| Formula | Symmetry | Theory | Remark | Formation energy [eV/atom] |
|---|---|---|---|---|
| GaIn4P3Sb2 | R3m | GGA-PBEsol | - | -0.08 |
| hafnium tantalum niobium carbide HfTaNbC3 | P3m1 | HSE | doubtful: it includes the strain energy of another functional's geometry | -0.86 |
| barium strontium calcium oxide BaSr3Ca2O6 | C2/m | DFT-LDA | - | -3.23 |
| strontium aluminum gallium telluride SrAlGaTe4 | I222 | r²SCAN | - | -0.94 |
| Sn4S3Te | C2/m | rSCAN | doubtful: it includes the strain energy of another functional's geometry | -0.35 |
| LaSc2Ga2 intermetallic | I4/mmm | DFT-LDA | doubtful: it includes the strain energy of another functional's geometry | -0.48 |
| BeHg3Se2Te2 | R3m | BLYP | doubtful: it includes the strain energy of another functional's geometry | -0.03 |
| Au2Cu3In intermetallic | P-6m2 | SOGGA | - | 0.12 |
| V4AlC2P | P-6m2 | r2SCAN+D3(BJ)-ATM | - | -0.72 |
| ScRhCu2 intermetallic | P4/mmm | r2SCAN+rVV10 | - | -0.48 |
| In2GaBSb4 | Pmm2 | GGA-PBEsol | - | 0.16 |
| Al3CuNi2 intermetallic | Imma | HSE | - | -0.42 |
| calcium mercury indium fluoride CaHgIn2F10 | P-1 | HSE | doubtful: it includes the strain energy of another functional's geometry | -2.66 |
| potassium zirconium hydride K2ZrH6 | P-62m | HSE | - | -0.39 |
| Co2NiIn3 intermetallic | C2/m | BEEF-vdW | - | 0.22 |
| SiWO5 | C2/c | r²SCAN | - | -2.55 |
| cesium sodium zinc fluoride Cs2NaZnF6 | Fm-3m | SevenNet-0 (machine-learned potential) | - | -2.40 |
| tantalum ruthenium phosphide TaRuP | F-43m | r²SCAN | - | -0.61 |
| calcium ruthenium rhodium arsenide CaRuRhAs2 | I-4m2 | optB88-vdW | - | -0.69 |
| hafnium titanium nitride Hf3TiN3 | R3m | HSE | - | -1.51 |
| LaSH | P63/mmc | PET-OMat-S (machine-learned potential) | - | -1.63 |
| titanium mercury bromide Ti2HgBr4 | C2/m | revTPSS | doubtful: it includes the strain energy of another functional's geometry | -1.05 |
| Cd7S2Se2Te3 | R3m | SG4 | - | -0.42 |
| LiZrSe2 | P-3m1 | r2SCAN-L | - | -1.47 |
| Al2B | P-3m1 | GGA-PBEsol | - | 0.00 |
| BiRbSTe | R3m | r2SCAN+rVV10 | - | -0.84 |
| HfZrMn2Fe2P4 | C222 | MACE-MPA-0 (machine-learned potential) | - | -0.88 |
| Ca4O4Br3Cl | Cm | MACE-MPA-0+D3(BJ) (machine-learned potential) | - | -2.36 |
| Pt3Pd2Cu | P-3m1 | PET-OMAD-S (machine-learned potential) | - | -0.08 |
| niobium aluminum carbide Nb2AlC | R-3m | r²SCAN | - | -0.51 |
| magnesium cobalt platinum antimonide Mg4Co3PtSb4 | P-43m | PET-OMat-S (machine-learned potential) | - | -0.31 |
| ZrTiRh intermetallic | P4/nmm | HSE | - | -0.69 |